Simulation summary

According to DLPNO-CCSD(T)/CBS//B3LYP-D4 plus ωB97M-V/SMD solvation, aqueous H2O2 + HF oxidation of the Si–H bond of Si(OH)3-H (3 additional explicit solvent waters, etchant standard state 1 mol/L, etchant pieces together from the start, non-lowest alternative, multistep oxidation) (remark: this method missed its lab check; a structure keeps a stray imaginary mode) has a Gibbs free energy barrier at 25 °C (largest rise from the reactants or any preceding minimum) of 115.3 kJ/mol.
At the ωB97M-V/C-PCM//B3LYP-D4 level, the aqueous reaction of OH⁻ and N(CH3)4⁺ with Si(NH2)(OH)2-NH2 (a model cluster for Si3N4) that breaks the Si–N bond (1 M pre-complexed etchant, +3 explicit H2O, associative route) (remark: this method missed its lab check; ωB97M-V's Si-N barriers are far below those from measured etch rates) shows a Gibbs free energy barrier at 25 °C (largest rise from the reactants or any preceding minimum) of 50.5 kJ/mol and a log₁₀(k_TST/s⁻¹) per bond (25 °C, [preassociated etchant] = 1 M) of 3.9.
At the LC-ωPBE-D3(BJ)/SMD//B3LYP-D4 level, the aqueous cleavage of the Si-P bond of SiF3-PH2 (a cluster model of phosphorus-doped silicon) by HF (3 additional explicit water molecules, 1 M etchant, associative mechanism) (remark: this method missed its lab check) shows a Gibbs free energy barrier at 25 °C (largest rise from the reactants or any preceding minimum) of 37.7 kJ/mol and a log10 of the Eyring rate constant per bond (s⁻¹) at 25 °C and 1 M etchant of 6.2.
At the ωB97M-V/C-PCM//B3LYP-D4 level, the wet-etch step in which aqueous NH2O⁻ breaks the Si-O bond of the SiO2 cluster model Si(OSiH3)3-OH (3 additional explicit water molecules, 1 M etchant, associative mechanism) (remark: this method missed its lab check) shows a Gibbs free energy barrier at 25 °C (largest rise from the reactants or any preceding minimum) of 87.2 kJ/mol and a log10 of the Eyring rate constant per bond (s⁻¹) at 25 °C and 1 M etchant of -2.5.
At the r2SCAN-D4/SMD//B3LYP-D4 level, the wet-etch step in which aqueous HF2⁻ breaks the Si-O bond of the SiO2 cluster model Si(OSiH3)F2-OSiH3 (1 additional explicit water molecule(s), etchant 1 mol/L, associative pathway) (remark: this method missed its lab check; with so few waters the barrier may be far off) shows a Gibbs free energy barrier at 25 °C (largest rise from the reactants or any preceding minimum) of 31.7 kJ/mol and a log10 of the Eyring rate constant per bond (s⁻¹) at 25 °C and 1 M etchant of 7.2.
At the PBE0-D3(BJ)/SMD//B3LYP-D4 level, the combined attack of H3PO4(aq) and H3O⁺(aq) that cleaves the Si–N bond in silicon nitride modeled as the cluster Si(NH2)2(OH)-N(SiH3)2 (3 additional explicit water molecules, 1 M preassociated etchant, alternative associative pathway, not the lowest path found) (remark: this method missed its lab check; ωB97M-V's Si-N barriers are far below those from measured etch rates) shows a Gibbs free energy barrier at 25 °C (largest rise from the reactants or any preceding minimum) of 40.4 kJ/mol.
At the ωB97M-V/SMD//B3LYP-D4 level, the cleavage of the Sc–N bond by H3PO4 in water for the ScCl2(H2O)-NHSc(OH)2(H2O) cluster model of ScN (plus 3 explicit H2O, etchant conc. 1 M, route beginning with attachment of the incoming group to the metal) (remark: this method missed its lab check; rough, as its top isn't a saddle; the metal has fewer neighbors than in many solids, so may react far more easily than its film; the metal may hold too few waters; ωB97M-V's barriers on metals are below measured ones; forms with a further bridge, which can be much lower, were left out) shows a largest free energy barrier at 25 °C measured from the reactants or any preceding on- or off-pathway minimum of 72.7 kJ/mol and a log10 of the Eyring rate constant per bond (s⁻¹) at 25 °C and 1 M etchant of 0.1.
At the ωB97M-V/C-PCM//B3LYP-D4 level, aqueous silicon–hydrogen bond oxidation in the SiH(GeH3)(OH)–H cluster model of SiGe with HO2⁻ as the oxidizing agent (with 3 extra water molecules treated explicitly, 1 mol L⁻¹ etchant, oxidation via a multistep mechanism) (remark: this method missed its lab check; probably too high, as this functional overestimates saddles with a long O-O bond) shows a Gibbs free energy barrier at 25 °C (largest rise from the reactants or any preceding minimum) of 60.0 kJ/mol and a log10 of the Eyring rate constant per bond (s⁻¹) at 25 °C and 1 M etchant of 2.3.
According to PBE0-D3(BJ)/SMD//B3LYP-D4, the aqueous cleavage of the Si-O bond of Si(OH)2-O in the ring Si(OH)2O(SiH2O)3 (a cluster model of SiO2) by HF2⁻ with NH4⁺ (1 M pre-complexed etchant, +3 explicit H2O, associative route) (remark: this method missed its lab check) has a Gibbs free energy barrier at 25 °C (largest rise from the reactants or any preceding minimum) of 48.8 kJ/mol and a log₁₀(k_TST/s⁻¹) per bond (25 °C, [preassociated etchant] = 1 M) of 4.2.
According to PBE0-D3(BJ)/SMD//B3LYP-D4, the HCl-mediated splitting of the Ge–O bond in the GeF3-OSi(OH)3 cluster model of germanium silicate in aqueous media (3 additional explicit water molecules, 1 M preassociated etchant, alternative associative pathway, not the lowest path found) (remark: this method missed its lab check; rough, as a constrained structure stands in for a saddle) has a Gibbs free energy barrier at 25 °C (largest rise from the reactants or any preceding minimum) of 26.7 kJ/mol.
According to ωB97M-V/C-PCM//B3LYP-D4, HF2⁻ attack on the Si-C bond of SiH-CH2 at one corner of cage Si4(CH2)6, the remaining corners capped with H, in water (cluster model of SiC) (direct reaction in 1 M etchant without forming an adduct, 3 extra explicit solvent waters) (remark: this method missed its lab check) has a Gibbs free energy barrier at 25 °C (largest rise from the reactants or any preceding minimum) of 169.9 kJ/mol and a log10 of the Eyring rate constant per bond (s⁻¹) at 25 °C and 1 M etchant of -17.0.
According to r2SCAN-D4/SMD//B3LYP-D4, the aqueous oxidation of the Si-P bond of SiH2(OH)-PH2 (a cluster model of phosphorus-doped silicon) by H2SO5 (nonconcerted oxidation, 3 additional explicit H₂O, 1 M preformed etchant complex) (remark: this method missed its lab check; B3LYP-D4 and ωB97M-V disagree, so the saddle may be misplaced) has a Gibbs free energy barrier at 25 °C (largest rise from the reactants or any preceding minimum) of 41.7 kJ/mol and a log₁₀(k_TST/s⁻¹) per bond (25 °C, [preassociated etchant] = 1 M) of 5.5.
According to r2SCAN-D4/SMD//B3LYP-D4, the H3PO4-assisted Si-O hydrolysis step in aqueous etching of SiO2 (modeled by the Si(OH)3-OSi(OSiH3)3 cluster) (3 additional explicit water molecules, 1 M etchant, associative mechanism) (remark: this method missed its lab check) has a Gibbs free energy barrier at 25 °C (largest rise from the reactants or any preceding minimum) of 61.6 kJ/mol and a log10 of the Eyring rate constant per bond (s⁻¹) at 25 °C and 1 M etchant of 2.0.
According to LC-ωPBE-D3(BJ)/SMD//B3LYP-D4, neutral Zr–O bond hydrolysis in Zr(OH)3–OZr(OH)3 (ZrO2 cluster model) in water (microsolvated by 3 additional waters, hydrolysis in pure water) (remark: this method missed its lab check; the metal has fewer neighbors than in many solids, so may react far more easily than its film; the metal may hold too few waters; ωB97M-V's barriers on metals are below measured ones; forms with a further bridge, which can be much lower, were left out) has a Gibbs free energy barrier at 25 °C (largest rise from the reactants or any preceding minimum) of 51.5 kJ/mol and a base-10 logarithm of the per-bond Eyring rate (s⁻¹) in neat water at 25 °C of 3.8.
At the r2SCAN-D4/SMD//B3LYP-D4 level, the cleavage of the Ga–As bond by HCl in water for the Ga(OH)2(H2O)-AsH2 cluster model of GaAs (3 additional explicit water molecules, 1 M preassociated etchant, incoming ligand binds to the metal first) (remark: this method missed its lab check; the metal has fewer neighbors than in many solids, so may react far more easily than its film; the metal may hold too few waters; ωB97M-V's barriers on metals are below measured ones) shows a Gibbs free energy barrier at 25 °C (largest rise from the reactants or any preceding minimum) of 68.1 kJ/mol and a log₁₀(k_TST/s⁻¹) per bond (25 °C, [preassociated etchant] = 1 M) of 0.9.
According to LC-ωPBE-D3(BJ)/SMD//B3LYP-D4, the wet-etch step in which aqueous HF2⁻ breaks the Si-O bond of the SiO2 cluster model Si(OH)2F-OSi(OH)3 (1 additional explicit water molecule(s), etchant 1 mol/L, associative pathway) (remark: this method missed its lab check; with so few waters the barrier may be far off) has a Gibbs free energy barrier at 25 °C (largest rise from the reactants or any preceding minimum) of 40.7 kJ/mol and a log10 of the Eyring rate constant per bond (s⁻¹) at 25 °C and 1 M etchant of 5.7.
At the PBE0-D3(BJ)/SMD//B3LYP-D4 level, Si-O scission of Si(CH2CH2CF3)(OH)2-OSiH3 by HF2⁻ in water, modelling a low-k film or a silane-derived monolayer (3 additional explicit water molecules, 1 M etchant, associative mechanism) (remark: this method missed its lab check) shows a Gibbs free energy barrier at 25 °C (largest rise from the reactants or any preceding minimum) of 62.5 kJ/mol and a log10 of the Eyring rate constant per bond (s⁻¹) at 25 °C and 1 M etchant of 1.8.
At the r2SCAN-D4/SMD//B3LYP-D4 level, the oxidation of SiH(SiH3)(OH)-SiH3 (a cluster analogue of silicon) at its Si-Si linkage by H2O2 plus HF in aqueous media (1 mol dm⁻³ preassociated etchant, 3 further water molecules treated explicitly, oxidation in one elementary step) (remark: this method missed its lab check) shows a Gibbs free energy barrier at 25 °C (largest rise from the reactants or any preceding minimum) of 59.9 kJ/mol and a log₁₀(k_TST/s⁻¹) per bond (25 °C, [preassociated etchant] = 1 M) of 2.3.
At the ωB97M-V/C-PCM//B3LYP-D4 level, the aqueous cleavage of the Si-H bond of Si-H on the dimer of a nine-atom cage cut from Si(100) and capped with H (a cluster model of silicon) by HF with H3O⁺ (direct reaction with 1 M pre-associated etchant without forming an adduct, 3 extra explicit solvent waters) (remark: this method missed its lab check) shows a Gibbs free energy barrier at 25 °C (largest rise from the reactants or any preceding minimum) of 155.5 kJ/mol and a log₁₀(k_TST/s⁻¹) per bond (25 °C, [preassociated etchant] = 1 M) of -14.4.
At the LC-ωPBE-D3(BJ)/SMD//B3LYP-D4 level, Si-N cleavage by F⁻(aq) + NH4⁺(aq) in Si(NHSiH3)2(OH)-NHSiH3 (SiN cluster model) (1 M pre-complexed etchant, +3 explicit H2O, associative route) (remark: this method missed its lab check; ωB97M-V's Si-N barriers are far below those from measured etch rates) shows a Gibbs free energy barrier at 25 °C (largest rise from the reactants or any preceding minimum) of 50.1 kJ/mol and a log₁₀(k_TST/s⁻¹) per bond (25 °C, [preassociated etchant] = 1 M) of 4.0.
According to LC-ωPBE-D3(BJ)/SMD//B3LYP-D4, the wet-etch step in which aqueous H2F3⁻ breaks the Si-O bond of the SiO2 cluster model Si(OSiH3)2(OH)-OH (3 additional explicit H₂O, etchant at 1 mol L⁻¹, alternative pathway (associative) rather than the lowest found) (remark: this method missed its lab check) has a Gibbs free energy barrier at 25 °C (largest rise from the reactants or any preceding minimum) of 60.3 kJ/mol.
At the PBE0-D3(BJ)/SMD//B3LYP-D4 level, the reaction of F⁻ with SiF2-NH in ring SiF2NH(SiH2NH) in water, cleaving the Si-N bond (cluster model of silicon nitride) (3 additional explicit water molecules, 1 M etchant, associative mechanism) (remark: this method missed its lab check; ωB97M-V's Si-N barriers are far below those from measured etch rates) shows a Gibbs free energy barrier at 25 °C (largest rise from the reactants or any preceding minimum) of 34.0 kJ/mol and a log10 of the Eyring rate constant per bond (s⁻¹) at 25 °C and 1 M etchant of 6.8.
At the r2SCAN-D4/SMD//B3LYP-D4 level, the aqueous cleavage of the Si-C bond of Si(OH)-CH2 at a corner of the cage Si4(CH2)6, whose other corners bear H (a cluster model of SiC) by water (associative mechanism in pure water, 3 extra explicit H2O, alternative to the lowest-energy path found) (remark: this method missed its lab check) shows a Gibbs free energy barrier at 25 °C (largest rise from the reactants or any preceding minimum) of 198.3 kJ/mol.
At the LC-ωPBE-D3(BJ)/SMD//B3LYP-D4 level, the aqueous cleavage of the Si-Si bond of Si(SiH3)F2-SiH3 (a cluster model of silicon) by water (1 further explicit water, in pure water, direct path with no adduct) (remark: this method missed its lab check) shows a Gibbs free energy barrier at 25 °C (largest rise from the reactants or any preceding minimum) of 123.3 kJ/mol and a base-10 logarithm of the per-bond Eyring rate (s⁻¹) in neat water at 25 °C of -8.8.